crystal & space group & system & functional & remark & result \\
\hline
NbLaCa$_{2}$O$_{6}$ & Pmm2, orthorhombic & - & DFT (PBEsol) & - & electron effective mass 0.63 m_e \\
Sr3ZrTi2O9 & P4/mmm & - & MACE-MPA-0 (machine-learned potential) & without LO-TO splitting & highest zone-center phonon 801 cm-1 \\
MnP2FeO6 & R3 & - & r2SCAN meta-GGA & - & magnetic moment 0.1 μB/atom \\
SnHfSr$_{2}$O$_{6}$ & I4/m, tetragonal & +2% axial strain in the [110] direction & DFT-LDA & doubtful & longest distance from O to its first shell of neighbours 2.078 Å \\